Calculated properties

MgAuSb(001) slab (space group I-4c2) by r²SCAN+rVV10 => E_surf 0.63 J/m^2